Q: What does r2SCAN give for Si substituting for C in LaRu2Zn2C in P4/mmm (1 in 4)?
A: The a is 4.207 Å, the unit-cell parameter c is 5.634 Å, the mean dopant-site bond length (CN = 4) is 2.290 Å and the relative change in volume per atom is 4.908 %.

Task: estimate the PBEsol+D3 result for a 2D sheet of rhombohedral AsSn in R3m, #160 (N = 3 layers) (remark: doubtful: the gap is so narrow that the bands may be crossed or inverted).
Answer: theoretical energy band gap 0.13 eV

Q: What does r²SCAN+D3(BJ)-ATM+SOC give for Mg2Y3Au2AgIn in Amm2?
A: The density of states N(E) averaged over approximately E<sub>F</sub> ± 0.2 eV is 0.639 states/eV per atom.

Q: What does r2SCAN give for tetragonal CuOSeY in P4/nmm, #129?
A: The m<sub>e</sub>* is 0.28 mₑ.

Q: What does r2SCAN give for a neutral V<sub>Al</sub> center in orthorhombic Al<sub>2</sub>SbZr<sub>5</sub> in Fmmm, #69 (32-atom supercell, referenced to the pure elements)?
A: The E<sub>f</sub> is 2.59 eV.

Task: estimate the LDA result for HfMoGe in Pnma (remark: doubtful: it includes the strain energy of another functional's geometry).
Answer: ΔE<sub>f</sub> -0.59 eV atom⁻¹

Q: What does HISS give for the (010) face of monoclinic Nb<sub>2</sub>Te<sub>3</sub> in P2<sub>1</sub>/m, #11 (slab thickness = 8.9 Å)?
A: The density of states N(E) averaged over approximately E<sub>F</sub> ± 0.2 eV is 0.369 states/eV per atom.

Q: What does HSE06 give for Al5S6 in C2/m (remark: doubtful: it includes the strain energy of another functional's geometry)?
A: The ΔE<sub>f</sub> is -0.82 eV atom⁻¹.

Q: What does HSE06 give for the (11-20) face of rhombohedral AuBa<sub>2</sub>P in R-3m, #166 (slab thickness = 4.6 Å)?
A: The specific surface energy is 0.46 J/m2.

Task: estimate the LDA result for W substituting for Ta (site 2 of 2) in TaSi2C3 in Cm (1 in 6).
Answer: density of states N(E) averaged over approximately E<sub>F</sub> ± 0.4 eV 0.265 states/eV per atom

Q: What does PBEsol give for trigonal Cd<sub>2</sub>SeTe in P3m1, #156?
A: The theoretical occupied-unoccupied gap is 0.160 eV.

Q: What does HISS give for the (110) surface of Fr2RbLuF6 in Fm-3m (13.6 Å film)?
A: The electron affinity (EA) is 1.37 eV.

Q: What does PBEsol give for an In<sub>Ge</sub> center in hexagonal Fe<sub>5</sub>Ge<sub>3</sub> in P6<sub>3</sub>/mcm, #193 (substituted fraction x = 1/12) (remark: doubtful)?
A: The total magnetic moment per cell is 37.04 Bohr magnetons.

Q: What does PET-OMat-S (machine-learned potential) give for monoclinic AsGa<sub>4</sub>In<sub>6</sub>P<sub>5</sub>Sb<sub>4</sub> in C2, #5?
A: The atomic volume is 28.1 Å3/atom.

Task: estimate the PBEsol result for the (110) face of orthorhombic Ti<sub>3</sub>V in Cmcm, #63 (slab thickness = 10.8 Å).
Answer: workfunction 3.41 eV

Task: estimate the r²SCAN0 result for Ti substituting for Al in CuAlCl4 in I-4 (1 in 5).
Answer: theoretical occupied-unoccupied gap 3.664 eV, total magnetic moment per cell 1 Bohr magnetons and highest spin moment of any atom 0.857 Bohr magnetons

Q: What does PBEsol give for the (001) face of tetragonal CrO<sub>4</sub>Sr in I4<sub>1</sub>/a, #88 (slab thickness = 9.2 Å)?
A: The electron affinity (EA) is 4.66 eV.

Task: estimate the TPSS result for the (001) face of cotunnite Cl<sub>2</sub>Pb in Pnma, #62 (slab thickness = 10.0 Å) (remark: doubtful: it includes the strain energy of another functional's geometry).
Answer: specific surface energy 0.24 J/m2

Task: estimate the PBEsol+DMFT result for a Bi<sub>Ge</sub> center in tetragonal GeNi<sub>2</sub>O<sub>4</sub> in I4<sub>1</sub>/amd, #141 (substituted fraction x = 1/4).
Answer: highest long-lived on-site d-electron moment in the paramagnetic (PM) phase 1.862 Bohr magnetons and largest instantaneous d-shell magnetic moment 1.902 Bohr magnetons

Q: What does BLYP give for a Bi<sub>Te</sub> center (site 4 of 6) in trigonal CdHgTe<sub>2</sub> in P3m1, #156 (substituted fraction x = 1/24) (remark: doubtful: the moment doesn't fit the electron count, so bands are partly filled on this k-mesh)?
A: The theoretical occupied-unoccupied gap is 0.000 eV.

Task: estimate the HSE06 result for the (010) face of HT-GePtTi in Pnma, #62 (slab thickness = 5.8 Å) (remark: doubtful: it includes the strain energy of another functional's geometry).
Answer: specific surface energy 2.15 J/m2

Q: What does HSE03 give for the (100) face of tetragonal Ag<sub>2</sub>AlBSe<sub>4</sub> in I-4, #82 (slab thickness = 8.6 Å)?
A: The electron affinity (EA) is 4.32 eV.

Task: estimate the MACE-MPA-0 (machine-learned potential) result for a neutral B<sub>Al</sub> center (site 1 of 5) in trigonal Al<sub>5</sub>As<sub>3</sub>BN<sub>3</sub> in P3m1, #156 (48-atom supercell, referenced to the pure elements).
Answer: E<sub>f</sub> 3.55 eV

Q: What does HSE06 give for a (10-10)-cut slab of CuTe<sub>2</sub>Ti<sub>6</sub> (thickness ≈ 12 Å, indices referred to the ordered cell)?
A: The theoretical energy band gap is 0.00 eV.